First-principles data

At the r2SCAN+U level, beta-tungstia in #60 shows a density of 7.14 g/cm³ and an energy above competing phases of -57 meV/atom. When WO3 (Pbcn) is measured, the density is 7160 kg/m³ (orthorhombic, 298 K). At the r2SCAN+rVV10 level, As2Te2Se in #14 shows a density of 5.41 g/cm³ and a cohesive energy of 2.79 eV/atom.